With r²SCAN+rVV10, we obtain for Pb3O(BO3)F (space group Pbcm) an elastic constant C11 of 56.4 GPa, an elastic constant C12 of 26.3 GPa, an elastic constant C13 of 38.1 GPa, an elastic constant C22 of 59.2 GPa, an elastic constant C23 of 36.8 GPa and an elastic constant C33 of 104 GPa.
With r2SCAN meta-GGA, we obtain for ordered BaIn0.5Ga0.5 (space group Amm2, orthorhombic) an average interband ε₂ between 800 and 2500 nm of 24.
Calculations on ZrPd8Cu2 (space group C2/m, monoclinic) with r2SCAN meta-GGA yield an ε2 at 0.5 eV excluding the intraband (Drude) term of 63, an ε2 at 0.75 eV excluding the intraband (Drude) term of 54, an ε2 at 1 eV excluding the intraband (Drude) term of 52, an ε2 at 1.25 eV excluding the intraband (Drude) term of 49, an ε2 at 1.5 eV excluding the intraband (Drude) term of 39 and an ε2 at 2 eV excluding the intraband (Drude) term of 25.
With r²SCAN+rVV10, we obtain for K3Au3Bi2 (space group R-3m, rhombohedral) a conduction-band effective mass parallel to the ab plane of 0.12 m₀ and an electron effective mass along [001] of 6.2 m₀.
With r2SCAN meta-GGA, we obtain for MoTeO6 (space group R-3, rhombohedral) a hole effective mass mh* in the (001) plane of 4.0 m₀ and a m*h,∥c of 2.5 m₀.
Calculations on C12H14Br2SiZr (space group C2/c, monoclinic) with r²SCAN+rVV10 yield a mean Bader basin volume V_Bader of Zr of 12.7 Å^3, a mean Bader basin volume V_Bader of Si of 4.6 Å^3, a mean Bader basin volume V_Bader of C of 12.1 Å^3, a mean Bader basin volume V_Bader of H of 6.8 Å^3 and a mean Bader basin volume V_Bader of Br of 40.4 Å^3.
Calculations on Na2BaNb2O7 (space group Imm2) with r2SCAN meta-GGA yield a formation enthalpy of -2.82 eV/atom.
With r²SCAN+rVV10 shifted to the HSE06 gap, we obtain for Cs2N2S (space group C2/c, monoclinic) a principal refractive index at 589 nm (8° from a) of 2.60, an index of refraction along b at a wavelength of 589 nm of 2.61 and a principal refractive index at 589 nm (axis nearly normal to the ab plane) of 2.70.
With r2SCAN meta-GGA, we obtain for Ag2CoCr2S6 (space group C2/m, monoclinic) an electric field gradient (EFG) Vzz at chromium nuclei of 1.78 ×10²¹ V/m², a ηQ(Cr) of 0.94, a Cr quadrupolar coupling magnitude of 6.46 MHz and a frequency of the uppermost Cr NQR line of 3.68 MHz.
With r2SCAN meta-GGA, we obtain for Ti5Nb (space group Amm2) a Ti 3d electron count per atom (filled states) of 2.9, a barycentre of the filled part of the Ti 3d band referenced to the Fermi energy of -1.17 eV, a Nb 4d electron count per atom (filled states) of 4.5 and a barycentre of the filled part of the Nb 4d band referenced to the Fermi energy of -1.62 eV.
Calculations on BaCaSiS4 (space group P21/m, monoclinic) with r²SCAN+rVV10 yield a pressure derivative of the band gap of -33.2 meV/GPa, a computed dE_g/d ln V of 1.36 eV and a bulk modulus B of 40.8 GPa.
With r2SCAN meta-GGA, we obtain for C49 HfSi2 (space group Cmcm) a Hf 5d electron count per atom (filled states) of 3.5, a barycentre of the filled part of the Hf 5d band referenced to the Fermi energy of -3.51 eV, a Si 3p electron count per atom (filled states) of 2.8 and a barycentre of the filled part of the Si 3p band referenced to the Fermi energy of -4.45 eV.